Simulation summary

At the DFT (r2SCAN) level, Sb substituting for Sn (6-fold site) in CuMn2Sn2 (P2/c) (1 in 12) shows a lattice parameter along the a axis of 4.323 angstrom, a unit-cell parameter b of 7.617 angstrom, a unit-cell parameter c of 5.400 angstrom, an average of the 6 shortest interatomic distances from the doping site of 2.697 angstrom and a lattice volume change on a per-atom basis of 0.067 %.
At the DFT (r2SCAN) level, Mg substituting for Ag in BaLa3Ag4 (P4/mmm) (1 in 16) shows a lattice parameter along the a axis of 5.509 angstrom, a unit-cell parameter c of 7.723 angstrom, an average of the 14 shortest interatomic distances from the doping site of 3.585 angstrom and a lattice volume change on a per-atom basis of 0.802 %.
According to DFT (r2SCAN), Zr substituting for Pt in orthorhombic PtSi (Pnma) (25% Zr) has a lattice parameter along the a axis of 5.701 angstrom, a unit-cell parameter b of 3.646 angstrom, a unit-cell parameter c of 6.247 angstrom, an average of the 10 shortest interatomic distances from the doping site of 2.795 angstrom and a lattice volume change on a per-atom basis of 7.647 %.
At the hybrid DFT (HSE06) level, a Sb-on-Mg substitution in MgSiO$_{3}$ post-perovskite (Cmcm, orthorhombic) (sublattice concentration 1/12) shows a lattice parameter along the a axis of 2.694 angstrom, a unit-cell parameter b of 9.317 angstrom, a unit-cell parameter c of 6.699 angstrom, an average of the 8 shortest interatomic distances from the doping site of 2.360 angstrom and a lattice volume change on a per-atom basis of 3.948 %.
According to DFT (r2SCAN), Cu$_{2}$GeS$_{3}$ (Imm2, orthorhombic) has a lattice parameter along the a axis of 3.748 angstrom, a unit-cell parameter b of 11.11 angstrom and a unit-cell parameter c of 5.277 angstrom.
At the DFT (r2SCAN) level, Au substituting for Pd in potarite (PdHg) (P4/mmm) (5% Au) shows a lattice parameter along the a axis of 3.045 angstrom, a unit-cell parameter c of 3.834 angstrom, an average of the 12 shortest interatomic distances from the doping site of 2.954 angstrom and a lattice volume change on a per-atom basis of 0.682 %.
At the DFT (r2SCAN) level, a P-on-As substitution (site 1 of 7) in Al$_{4}$In$_{3}$As$_{7}$ (Cm, monoclinic) (sublattice concentration 1/21) shows a lattice parameter along the a axis of 7.159 angstrom, a unit-cell parameter b of 4.133 angstrom, a unit-cell parameter c of 23.81 angstrom, an average of the 4 shortest interatomic distances from the doping site of 2.434 angstrom and a lattice volume change on a per-atom basis of -0.502 %.
According to DFT (r2SCAN), a Zn-on-Pt substitution in fluorite-type Al$_{2}$Pt (6.25% Zn substitution) has a lattice parameter along the a axis of 5.906 angstrom, an average of the 8 shortest interatomic distances from the doping site of 2.597 angstrom and a lattice volume change on a per-atom basis of 0.104 %.
According to DFT (r2SCAN), a Cu-on-Zn substitution in Zn$_{4}$B$_{6}$O$_{13}$ (I-43m, cubic) (sublattice concentration 1/8) has a lattice parameter along the a axis of 7.461 angstrom, an average of the 4 shortest interatomic distances from the doping site of 1.972 angstrom and a lattice volume change on a per-atom basis of -0.071 %.
According to DFT-PBEsol, AlRuMnNb (F-43m, cubic) has a lattice parameter along the a axis of 6.036 angstrom, a ρ$_{calc}$ of 8.332 g/cm^3, a mean nearest-neighbor separation of 2.614 angstrom and an avg. distance from Al to its 8 NNs of 2.614 angstrom.
At the DFT (r2SCAN) level, AlCrTiC (P-6m2, hexagonal) shows a lattice parameter along the a axis of 2.931 angstrom and a unit-cell parameter c of 13.18 angstrom.
According to hybrid DFT (HSE06), a W-on-Si substitution (4-fold site) in BaSi$_{4}$O$_{9}$ (P-6c2, hexagonal) (sublattice concentration 1/8) has a lattice parameter along the a axis of 6.489 angstrom, a unit-cell parameter c of 9.536 angstrom, an average of the 4 shortest interatomic distances from the doping site of 1.923 angstrom and a lattice volume change on a per-atom basis of 3.687 %.
At the DFT (r2SCAN) level, Ga$_{2}$Cu$_{3}$Sc (P6$_{3}$/mmc, hexagonal) shows a lattice parameter along the a axis of 4.133 angstrom and a unit-cell parameter c of 11.70 angstrom.
At the DFT (r2SCAN) level, Sr3ScTi2O9 (P-3m1) shows a lattice parameter along the a axis of 5.613 angstrom and a unit-cell parameter c of 6.885 angstrom.
According to DFT (r2SCAN), an As-on-S substitution in a sheet of TaSSe (sublattice concentration 1/12) has a lattice parameter along the a axis of 3.414 angstrom, a vertical distance between the top and bottom atoms of 3.519 angstrom, an average of the 3 shortest interatomic distances from the doping site of 2.566 angstrom and a relative change in area per atom of 0.493 %.
At the DFT (r2SCAN) level, a Zr-on-Nb substitution in NbLiTe$_{2}$ (P6$_{3}$/mmc, hexagonal) (sublattice concentration 1/8) shows a lattice parameter along the a axis of 3.822 angstrom, a unit-cell parameter c of 14.68 angstrom, an average of the 6 shortest interatomic distances from the doping site of 2.878 angstrom and a lattice volume change on a per-atom basis of 1.058 %.
According to DFT (r2SCAN), a Sn-on-Al substitution in AlSrSi$_{2}$ (P-3m1, trigonal) (5.56% Sn substitution) has a lattice parameter along the a axis of 4.129 angstrom, a unit-cell parameter c of 12.45 angstrom, an average of the 4 shortest interatomic distances from the doping site of 2.617 angstrom and a lattice volume change on a per-atom basis of 0.403 %.
According to DFT (r2SCAN), RuTa$_{3}$ (Fm-3m, cubic) has a lattice parameter along the a axis of 6.429 angstrom.
At the DFT (r2SCAN) level, Co substituting for Ni in Mg2NiO4 (Imma) (1 in 8) shows a lattice parameter along the a axis of 5.809 angstrom, a unit-cell parameter b of 5.816 angstrom, a unit-cell parameter c of 8.335 angstrom, an average of the 6 shortest interatomic distances from the doping site of 1.947 angstrom and a lattice volume change on a per-atom basis of 0.331 %.
According to r²SCAN+D3(BJ), N substituting for S (next to 3 Ta) in Ta2Sn3S2Se8 (P3m1) (1 in 6) has a lattice parameter along the a axis of 3.671 angstrom, a unit-cell parameter c of 30.79 angstrom, an average of the 3 shortest interatomic distances from the doping site of 2.014 angstrom and a lattice volume change on a per-atom basis of -0.079 %.
According to DFT (r2SCAN), a Te-on-Sb substitution (next to 1 Ga and 3 In) in Ga$_{2}$In$_{6}$As$_{5}$Sb$_{3}$ (Pm, monoclinic) (sublattice concentration 1/6) has a lattice parameter along the a axis of 8.750 angstrom, a unit-cell parameter b of 4.395 angstrom, a unit-cell parameter c of 12.36 angstrom, an average of the 4 shortest interatomic distances from the doping site of 2.873 angstrom and a lattice volume change on a per-atom basis of 0.958 %.
According to DFT (r2SCAN), a Se-on-P substitution (site 1 of 5) in AlIn$_{5}$P$_{5}$As (Cm, monoclinic) (sublattice concentration 1/15) has a lattice parameter along the a axis of 13.79 angstrom, a unit-cell parameter b of 4.168 angstrom, a unit-cell parameter c of 11.78 angstrom, an average of the 4 shortest interatomic distances from the doping site of 2.673 angstrom and a lattice volume change on a per-atom basis of 1.338 %.
According to DFT (r2SCAN), Pd$_{3}$CaSr$_{2}$Sb$_{4}$ (P-4m2, tetragonal) has a lattice parameter along the a axis of 4.638 angstrom and a unit-cell parameter c of 11.91 angstrom.
At the DFT (r2SCAN) level, kingstonite (Rh3S4) (C2/m) shows a lattice parameter along the a axis of 10.41 angstrom, a unit-cell parameter b of 10.81 angstrom and a unit-cell parameter c of 6.264 angstrom.
At the DFT (r2SCAN) level, AlIn$_{3}$Sc$_{4}$N$_{8}$ (Pmm2, orthorhombic) shows a lattice parameter along the a axis of 3.189 angstrom, a unit-cell parameter b of 6.407 angstrom and a unit-cell parameter c of 9.005 angstrom.
According to r²SCAN+D3(BJ), SnZrSe$_{4}$ (Cmc2$_{1}$, orthorhombic) has a lattice parameter along the a axis of 3.810 angstrom, a unit-cell parameter b of 15.36 angstrom, a unit-cell parameter c of 10.87 angstrom, a ρ$_{calc}$ of 5.490 g/cm^3, a mean nearest-neighbor separation of 2.557 angstrom and an average interlayer spacing of 7.680 angstrom.
At the DFT (r2SCAN) level, a Ca-on-Sc substitution in IrSc$_{3}$O$_{6}$ (R-3, rhombohedral) (sublattice concentration 1/12) shows a lattice parameter along the a axis of 8.893 angstrom, a unit-cell parameter c of 10.41 angstrom, an average of the 6 shortest interatomic distances from the doping site of 2.291 angstrom and a lattice volume change on a per-atom basis of 1.190 %.
At the DFT (r2SCAN) level, an Ag-on-Pd substitution in delta-Al$_{3}$Pd$_{2}$ (P-3m1, trigonal) (5.56% Ag substitution) shows a lattice parameter along the a axis of 4.227 angstrom, a unit-cell parameter c of 5.166 angstrom, an average of the 11 shortest interatomic distances from the doping site of 2.739 angstrom and a lattice volume change on a per-atom basis of 0.592 %.
At the DFT (r2SCAN) level, a Nb-on-Ta substitution in Al$_{4}$Ir$_{5}$Ta (P4/mmm, tetragonal) (sublattice concentration 1/4) shows a lattice parameter along the a axis of 2.938 angstrom, a unit-cell parameter c of 16.06 angstrom, an average of the 12 shortest interatomic distances from the doping site of 2.866 angstrom and a lattice volume change on a per-atom basis of 0.041 %.
According to DFT (r2SCAN), HfRu2Si2 (I4/mmm) has a lattice parameter along the a axis of 4.068 angstrom, a unit-cell parameter c of 9.262 angstrom, a ρ$_{calc}$ of 9.464 g/cm^3, a mean nearest-neighbor separation of 2.484 angstrom and a separation of the closest pair of atoms of 2.333 angstrom.
According to DFT (r2SCAN), SnAs (P6$_{3}$/mmc, hexagonal) has a lattice parameter along the a axis of 3.993 angstrom, a unit-cell parameter c of 7.014 angstrom, a ρ$_{calc}$ of 6.638 g/cm^3, a mean nearest-neighbor separation of 2.897 angstrom and a separation of the closest pair of atoms of 2.897 angstrom.
At the DFT (r2SCAN) level, a Sn-on-Sb substitution in Sr$_{2}$SbBr (R-3m, rhombohedral) (sublattice concentration 1/7) shows a lattice parameter along the a axis of 4.791 angstrom, a unit-cell parameter c of 22.43 angstrom, an average of the 6 shortest interatomic distances from the doping site of 3.275 angstrom and a lattice volume change on a per-atom basis of 0.164 %.